Computed values

* tetragonal La2Ir3PdAl4 [P-4m2], neutral aluminum-on-palladium antisite defect, cell size N_atoms = 40: r2SCAN mean density of states in a window of roughly ±0.4 eV centred on EF 0.613 states/eV per atom